vdW-DF-cx gives CuAgSn8 [#21] (remark: doubtful: it includes the strain energy of another functional's geometry) an energy of formation of 0.0 eV/atom.
r2SCAN meta-GGA predicts that Fe3CoNi [Cmcm] (remark: doubtful: the cell and its end members may not have kept one structure) has an energy of mixing from Fe3Co2 and Fe3Ni2 in the Fmmm structure of 52.48 meV/atom.
PET-OMAD-S (machine-learned potential) predicts that Mg3MoP4 [Pmn21] (-0.5% uniaxial strain along [100]) has a lowest optical phonon at the zone centre (negative if imaginary) of 47.59 cm⁻¹.
GFN1-xTB (tight binding) gives Ga2AlP2As [#8] (remark: without LO-TO splitting) a top optical phonon of 389 cm-1.
r2SCAN meta-GGA predicts that GePb3 [#122] has a density of states within about 0.2 eV of the Fermi level of 0.205 states/eV per atom.
HSEsol gives ZrFeRhGa [#216] (under biaxial strain of +1.5% in the (001) plane) (remark: without LO-TO splitting) a top optical phonon of 257 cm-1.
HISS predicts that HfS2BrCl [#1] has a calculated band gap of 3.0 eV.
r2SCAN meta-GGA gives Y2Hf2Ru3Ir [#107] a calculated band gap of 0.0 eV.
DD-PBE0 gives Li3MoO3F3 [#146] ((0001) in-plane biaxial strain of +2%, no out-of-plane cell relaxation) a calculated smallest direct gap of 7.478 eV.
G0W0+BSE gives Ga3ScO6 [#148] a refractive index at 589 nm with excitons of 1.998.
r2SCAN meta-GGA predicts that TiTaPtAl3 [Amm2] has a density of states within about 0.2 eV of the Fermi level of 0.418 states/eV per atom, a Drude plasma energy (mean over directions) of 4.010 eV and a resistivity times mean free path, ρλ (mean over directions) of 16.45 10⁻¹⁶ Ω m².
PET-OMat-S (machine-learned potential) predicts that Cs3LaLu2S6 [#8] has a shear modulus (Hill average) of 21.18 GPa, a Young's modulus (Hill average) of 53.90 GPa, a Poisson's ratio (Hill average) of 0.272, a longitudinal speed of sound in a polycrystal of 3.675 km/s, a transverse speed of sound in a polycrystal of 2.055 km/s and an elastic Debye temperature of 219.7 K.